Computed values

At the r2SCAN+rVV10 level, the reaction [C6H6N]* + Ru(tmm)(CO)3 → [C6H6N]Ru(tmm)(CO)2* + CO (Ru(tmm)(CO)3 = tricarbonyl(trimethylenemethane)ruthenium) at a full inhibitor layer of aniline (bound by aniline + OH* → C6H6N* + H2O; 4.5 per nm²), less one molecule per cell, on a-Al2O3 slab with 7.2 surface OH per nm² (1.11 nm² supercell) (remark: an unconfirmed saddle; one patch of a glass that a learned potential made; the slab has a lower form) shows a reacting Ru-N distance at the transition state of 3.77 Å and a reacting Ru-C distance at the transition state of 2.78 Å.
According to r2SCAN+rVV10, the reaction Ru(tmm)(CO)3 → Ru(tmm)(CO)2* + CO (Ru(tmm)(CO)3 = tricarbonyl(trimethylenemethane)ruthenium) at a full inhibitor layer of butylamine (bound by BuNH2 → C4H11N*; 1.7 per nm²) on amorphous Si3N4 with 4.3 NH2 and 4.3 NH per nm² (1.16 nm² cell) (remark: an unconfirmed saddle; one patch of a glass that a learned potential made; the reference layer relaxed to a lower form; the slab has a lower form) has a reacting Ru-N distance at the transition state of 2.76 Å and a reacting Ru-C distance at the transition state of 2.57 Å.